Calculated properties

* h-boron nitride [P6_3/mmc], pair made of an O-on-N substitution and an O-on-N substitution, at the measured lattice, charge -1, spin 1/2, about C1 symmetry, nucleus: B with 1 O at 1.41 Å, 1 N at 1.58 Å and 1 B at 1.63 Å, with the most spin: HSE06 (remark: in a test radical the isotropic part was over 25% off the all-electron value) principal ¹¹B hyperfine value (smallest in size) -1.76 MHz, principal ¹¹B hyperfine value (middle in size) -3.03 MHz, principal ¹¹B hyperfine value (largest in size) 60.8 MHz, core-polarization part of the isotropic ¹¹B hyperfine coupling -27.3 MHz